{"compound": "a-InGaZnO (In:Ga:Zn = 4:2:3)", "system": "O atom (bonded to 2 In and 2 Zn; 3.25 Å from the defect) at interstitial H (charge +1; as a hydroxyl; nearest metals Zn at 2.4 Å, In at 2.5 Å, Zn at 2.5 Å, In at 2.6 Å and In at 2.6 Å)", "method": "DFT-r2SCAN", "remark": "such values missed their lab check; a learned potential made the glass", "¹⁷O quadrupole coupling C_Q (eQV_zz/h) [MHz]": 2.80, "EFG tensor asymmetry": 0.71}
{"compound": "a-InGaZnO (In:Ga:Zn = 4:1:1)", "system": "O atom (bonded to 4 In at 2.10 to 2.40 Å), defect-free, quenched sample 3", "method": "HSE06 on r2SCAN geometries", "remark": "such values missed their lab check; a learned potential made the glass; the sign means little, as η is near 1", "¹⁷O quadrupole coupling C_Q (eQV_zz/h) [MHz]": -3.05}
{"compound": "In-Zn-O in the amorphous phase (In:Zn at. ratio 2:1)", "system": "O atom (bonded to 2 In and 2 Zn at 2.05 to 2.26 Å), defect-free, quenched sample 2", "method": "LAK on r2SCAN geometries", "remark": "such values missed their lab check; a learned potential made the glass", "¹⁷O quadrupole coupling C_Q (eQV_zz/h) [MHz]": -2.75}
{"compound": "a-InGaZnO (In:Ga:Zn = 3:2:1)", "system": "O atom (bonded to 3 In; 2.86 Å from the defect) at an O vacancy (charge +2; the missing O was bonded to 2 In and 1 Ga; nearest metals In at 2.2 Å, Ga at 2.3 Å, In at 2.6 Å, In at 3.0 Å and Ga at 3.4 Å)", "method": "DFT-r2SCAN", "remark": "such values missed their lab check; a learned potential made the glass", "¹⁷O quadrupole coupling C_Q (eQV_zz/h) [MHz]": 5.30, "EFG tensor asymmetry": 0.07}
{"compound": "amorphous InGaZnO4 (cooled at 3 K/ps)", "system": "O atom (bonded to 1 In, 1 Ga and 1 Zn; 2.54 Å from the defect) at interstitial H (charge -1; as H on metal; nearest metals Zn at 1.7 Å, In at 1.8 Å, In at 2.8 Å, Ga at 3.3 Å and Zn at 3.5 Å)", "method": "DFT-r2SCAN", "remark": "such values missed their lab check; a learned potential made the glass; usually not the lowest form at this charge", "¹⁷O quadrupole coupling C_Q (eQV_zz/h) [MHz]": 5.55, "EFG tensor asymmetry": 0.30}
{"compound": "a-InGaZnO (In:Ga:Zn = 10:1:1)", "system": "O atom (bonded to 4 In; 3.25 Å from the defect) at an O vacancy holding two H (charge 0; as two H on metals; the missing O was bonded to 2 In, 1 Ga and 1 Zn; nearest metals Ga at 2.2 Å, Zn at 2.2 Å, In at 2.2 Å, In at 2.3 Å and In at 3.6 Å)", "method": "LAK on r2SCAN geometries", "remark": "such values missed their lab check; a learned potential made the glass", "¹⁷O quadrupole coupling C_Q (eQV_zz/h) [MHz]": -3.09}
{"compound": "a-InGaZnO (In:Ga:Zn = 2:2:1)", "system": "O atom (bonded to 2 In and 2 Zn at 1.97 to 2.19 Å), defect-free, quenched sample 5", "method": "r2SCAN with semicore states", "remark": "such values missed their lab check; a learned potential made the glass", "¹⁷O quadrupole coupling C_Q (eQV_zz/h) [MHz]": -3.01}
{"compound": "a-InGaZnO (In:Ga:Zn = 1:2:1)", "system": "O atom (bonded to 3 Ga; 3.13 Å from the defect) at an O vacancy (charge 0; the missing O was bonded to 2 Ga and 1 Zn; nearest metals Zn at 1.6 Å, Ga at 1.6 Å, Ga at 1.6 Å, Ga at 3.1 Å and Ga at 3.3 Å)", "method": "DFT-r2SCAN", "remark": "such values missed their lab check; a learned potential made the glass", "¹⁷O quadrupole coupling C_Q (eQV_zz/h) [MHz]": 4.63, "EFG tensor asymmetry": 0.17}
{"compound": "a-InGaZnO (In:Ga:Zn = 1:3:2)", "system": "O atom (bonded to 1 In and 3 Zn at 1.95 to 2.06 Å), defect-free, quenched sample 1", "method": "DFT-r2SCAN", "remark": "such values missed their lab check; a learned potential made the glass", "¹⁷O quadrupole coupling C_Q (eQV_zz/h) [MHz]": -2.99, "EFG tensor asymmetry": 0.78}
{"compound": "amorphous In-Ga-Zn oxide (In:Ga:Zn = 2:1:1)", "system": "O atom (bonded to 2 In, 1 Ga and 1 Zn at 1.83 to 2.27 Å), defect-free, quenched sample 3", "method": "LAK on r2SCAN geometries", "remark": "such values missed their lab check; a learned potential made the glass", "¹⁷O quadrupole coupling C_Q (eQV_zz/h) [MHz]": 2.19}
{"compound": "amorphous Ga2O3", "system": "O atom (bonded to 3 Ga; 3.89 Å from the defect) at an O vacancy holding two H (charge +2; as one H on metal and a hydroxyl; the missing O was bonded to 3 Ga; nearest metals Ga at 1.8 Å, Ga at 1.8 Å, Ga at 2.6 Å, Ga at 3.1 Å and Ga at 3.5 Å)", "method": "LAK on r2SCAN geometries", "remark": "such values missed their lab check; a learned potential made the glass", "¹⁷O quadrupole coupling C_Q (eQV_zz/h) [MHz]": 4.14}
{"compound": "amorphous In-Ga-Zn oxide (In:Ga:Zn = 1:3:6)", "system": "O atom (bonded to 1 Ga and 3 Zn; 2.78 Å from the defect) at interstitial H (charge -1; as a hydroxyl; nearest metals Zn at 2.5 Å, Zn at 2.5 Å, Zn at 2.6 Å, Zn at 2.8 Å and Zn at 3.0 Å)", "method": "HSE06 on r2SCAN geometries", "remark": "such values missed their lab check; a learned potential made the glass; it may ionize in a larger cell; metals trap two of the electrons, and in HSE06 such forms are almost never as stable as charge +1; the sign means little, as η is near 1", "¹⁷O quadrupole coupling C_Q (eQV_zz/h) [MHz]": 2.82}
{"compound": "In-Ga-O in the amorphous phase (In:Ga at. ratio 1:1)", "system": "O atom (bonded to 2 In and 1 Ga at 1.83 to 2.24 Å), defect-free, quenched sample 4", "method": "DFT-r2SCAN", "remark": "such values missed their lab check; a learned potential made the glass", "¹⁷O quadrupole coupling C_Q (eQV_zz/h) [MHz]": 3.76, "EFG tensor asymmetry": 0.23}
{"compound": "a-InGaZnO (In:Ga:Zn = 5:1:3)", "system": "O atom (bonded to 2 In, 1 Ga and 1 Zn; 2.74 Å from the defect) at interstitial H (charge -1; as H on metal; nearest metals Zn at 1.7 Å, In at 1.8 Å, Zn at 2.6 Å, Zn at 3.1 Å and Ga at 3.2 Å)", "method": "LAK on r2SCAN geometries", "remark": "such values missed their lab check; a learned potential made the glass; usually not the lowest form at this charge", "¹⁷O quadrupole coupling C_Q (eQV_zz/h) [MHz]": -3.70}
{"compound": "Ga-Zn-O in the amorphous phase (Ga:Zn at. ratio 5:1)", "system": "O atom (bonded to 2 Ga and 2 Zn; 2.84 Å from the defect) at interstitial H (charge +1; as a hydroxyl; nearest metals Zn at 2.4 Å, Ga at 2.6 Å, Ga at 2.6 Å, Zn at 2.8 Å and Zn at 2.8 Å)", "method": "HSE06 on r2SCAN geometries", "remark": "such values missed their lab check; a learned potential made the glass", "¹⁷O quadrupole coupling C_Q (eQV_zz/h) [MHz]": 3.21}
{"compound": "amorphous In-Zn oxide (In:Zn = 5:1)", "system": "O atom (bonded to 3 In; 2.65 Å from the defect) at interstitial H (charge +1; as a hydroxyl; nearest metals In at 2.6 Å, In at 2.7 Å, In at 2.9 Å, In at 3.0 Å and In at 3.2 Å)", "method": "DFT-r2SCAN", "remark": "such values missed their lab check; a learned potential made the glass", "¹⁷O quadrupole coupling C_Q (eQV_zz/h) [MHz]": 5.11, "EFG tensor asymmetry": 0.37}
{"compound": "Ga-Zn-O in the amorphous phase (Ga:Zn at. ratio 1:1)", "system": "O atom (bonded to 1 Ga and 3 Zn at 1.95 to 2.15 Å), defect-free, quenched sample 1", "method": "r2SCAN with semicore states", "remark": "such values missed their lab check; a learned potential made the glass", "¹⁷O quadrupole coupling C_Q (eQV_zz/h) [MHz]": -1.93}
{"compound": "a-InGaZnO (In:Ga:Zn = 2:1:3)", "system": "O atom (bonded to 2 In and 2 Zn; 2.93 Å from the defect) at an O vacancy (charge 0; the missing O was bonded to 1 In, 1 Ga and 2 Zn; nearest metals Ga at 1.7 Å, In at 1.9 Å, Zn at 2.0 Å, Zn at 2.6 Å and Ga at 2.8 Å)", "method": "HSE06 on r2SCAN geometries", "remark": "such values missed their lab check; a learned potential made the glass; it may ionize in a larger cell; the sign means little, as η is near 1", "¹⁷O quadrupole coupling C_Q (eQV_zz/h) [MHz]": -3.13}
{"compound": "amorphous In-Ga-Zn oxide (In:Ga:Zn = 5:1:6)", "system": "O atom (bonded to 3 In and 1 Zn at 2.01 to 2.29 Å), defect-free, quenched sample 2", "method": "DFT-r2SCAN", "remark": "such values missed their lab check; a learned potential made the glass", "¹⁷O quadrupole coupling C_Q (eQV_zz/h) [MHz]": 2.14, "EFG tensor asymmetry": 0.75}
{"compound": "a-InGaZnO (In:Ga:Zn = 2:1:2)", "system": "O atom (bonded to 2 In and 1 Ga; to 2 In, 1 Ga and 1 Zn without the defect; 2.23 Å from the defect) at an O vacancy holding two H (charge 0; as two H on metals; the missing O was bonded to 2 In, 1 Ga and 1 Zn; nearest metals Zn at 1.9 Å, In at 2.2 Å, Ga at 2.3 Å, In at 2.6 Å and Zn at 3.1 Å)", "method": "HSE06 on r2SCAN geometries", "remark": "such values missed their lab check; a learned potential made the glass; includes a lasting rearrangement of the glass", "¹⁷O quadrupole coupling C_Q (eQV_zz/h) [MHz]": 5.23}
{"compound": "a-InGaZnO (In:Ga:Zn = 1:1:4)", "system": "O atom (neighbours Ga at 1.84 Å (which has 3 O), Ga at 1.89 Å (4 O), In at 2.14 Å (2 O); 3.08 Å from the defect) at an O vacancy holding one H (charge -1; as H on metal; the missing O was bonded to 1 Ga and 2 Zn; nearest metals Ga at 1.9 Å, Zn at 2.0 Å, Zn at 2.5 Å, Zn at 3.5 Å and Zn at 3.6 Å)", "method": "LAK on r2SCAN geometries", "remark": "such values missed their lab check; a learned potential made the glass; metals trap two of the electrons, and in HSE06 such forms are almost never as stable as charge +1; includes a lasting rearrangement of the glass", "¹⁷O quadrupole coupling C_Q (eQV_zz/h) [MHz]": 4.05, "EFG tensor asymmetry": 0.75}
{"compound": "a-InGaZnO (In:Ga:Zn = 3:1:2)", "system": "O atom (bonded to 1 In and 3 Zn; 3.10 Å from the defect) at an O vacancy (charge 0; the missing O was bonded to 1 In, 1 Ga and 2 Zn; nearest metals Ga at 1.7 Å, In at 1.9 Å, Zn at 2.4 Å, Zn at 2.9 Å and Zn at 2.9 Å)", "method": "HSE06 on r2SCAN geometries", "remark": "such values missed their lab check; a learned potential made the glass; includes a lasting rearrangement of the glass", "¹⁷O quadrupole coupling C_Q (eQV_zz/h) [MHz]": -2.07}
{"compound": "a-InGaZnO (In:Ga:Zn = 1:1:2)", "system": "O atom (neighbours Ga at 1.86 Å (which has 4 O), Zn at 2.04 Å (4 O), In at 2.13 Å (4 O), In at 2.46 Å (6 O); 2.4 Å from the defect) at an O vacancy holding one H (charge +1; as H on metal; the missing O was bonded to 1 In, 1 Ga and 2 Zn; nearest metals Zn at 2.0 Å, Zn at 2.0 Å, In at 2.2 Å, Ga at 2.5 Å and Zn at 3.4 Å)", "method": "DFT-r2SCAN", "remark": "such values missed their lab check; a learned potential made the glass", "¹⁷O quadrupole coupling C_Q (eQV_zz/h) [MHz]": 4.08, "EFG tensor asymmetry": 0.15}
{"compound": "In-Ga-O in the amorphous phase (In:Ga at. ratio 2:1)", "system": "O atom (bonded to 3 In and 1 Ga; to 2 In and 1 Ga without the defect; 2.80 Å from the defect) at an O vacancy holding two H (charge 0; as two H on metals; the missing O was bonded to 3 In and 1 Ga; nearest metals Ga at 1.9 Å, In at 2.2 Å, In at 2.3 Å, In at 2.5 Å and In at 3.4 Å)", "method": "HSE06 on r2SCAN geometries", "remark": "such values missed their lab check; a learned potential made the glass", "¹⁷O quadrupole coupling C_Q (eQV_zz/h) [MHz]": 4.42}
{"compound": "amorphous In-Ga oxide (In:Ga = 3:1)", "system": "O atom (bonded to 1 In and 2 Ga; 2.62 Å from the defect) at interstitial H (charge -1; as H on metal; nearest metals In at 1.8 Å, In at 2.0 Å, Ga at 3.3 Å, Ga at 3.4 Å and Ga at 3.5 Å)", "method": "LAK on r2SCAN geometries", "remark": "such values missed their lab check; a learned potential made the glass; usually not the lowest form at this charge; includes a lasting rearrangement of the glass", "¹⁷O quadrupole coupling C_Q (eQV_zz/h) [MHz]": 4.20}
{"compound": "In-Zn-O in the amorphous phase (In:Zn at. ratio 1:3)", "system": "O atom (of a hydroxyl; neighbours Zn at 2.09 Å (which has 4 O), In at 2.24 Å (6 O), In at 2.26 Å (6 O); H at 0.976 Å; 0.98 Å from the defect) at interstitial H (charge -1; as a hydroxyl; nearest metals Zn at 2.2 Å, Zn at 2.3 Å, In at 2.5 Å, In at 2.6 Å and In at 2.6 Å)", "method": "LAK on r2SCAN geometries", "remark": "such values missed their lab check; a learned potential made the glass; it may ionize in a larger cell; metals trap two of the electrons, and in HSE06 such forms are almost never as stable as charge +1; includes a lasting rearrangement of the glass", "¹⁷O quadrupole coupling C_Q (eQV_zz/h) [MHz]": -6.37, "EFG tensor asymmetry": 0.15}
{"compound": "Ga-Zn-O in the amorphous phase (Ga:Zn at. ratio 1:2)", "system": "O atom (bonded to 2 Ga and 2 Zn; 3.39 Å from the defect) (the higher in coupling of 2 such) at an O vacancy holding one H (charge -1; as H on metal; the missing O was bonded to 2 Ga and 1 Zn; nearest metals Ga at 1.6 Å, Ga at 1.7 Å, Zn at 2.1 Å, Zn at 2.6 Å and Zn at 3.5 Å)", "method": "LAK on r2SCAN geometries", "remark": "such values missed their lab check; a learned potential made the glass; metals trap two of the electrons, and in HSE06 such forms are almost never as stable as charge +1", "¹⁷O quadrupole coupling C_Q (eQV_zz/h) [MHz]": 2.81}